{"compound": "bare m-HfO₂(1̄11) surface", "system": "recoil ejection of O from the surface, kick 25° from the outward normal at a random open azimuth to the O atom, which has 2 O-Hf bonds to the surface and is outermost, 1.31 nm² cell at 0 K, one trajectory after a recoil of 11.14 eV", "method": "r²SCAN molecular dynamics", "potential energy change at 5.62 fs [eV]": 2.33, "potential energy change at 11.32 fs [eV]": 5.39, "potential energy change at 20.02 fs [eV]": 7.67, "potential energy change at 28.97 fs [eV]": 8.41, "potential energy change at 40.68 fs [eV]": 8.92, "potential energy change at 53.57 fs [eV]": 9.20}